Calculated properties

orthorhombic LaInOSe$_{2}$ [No. 39] by TM -> calculated smallest direct gap 0.994 eV
CuAu-ordered copper indium disulfide [No. 115], (001) plane strained biaxially by -1% by BEEF-vdW (remark: doubtful: the gap is so narrow that the bands may be crossed or inverted) -> calculated smallest direct gap 0.020 eV [lab value: unstrained CuInS2 (I-42d): band gap 1.55 eV (bulk)]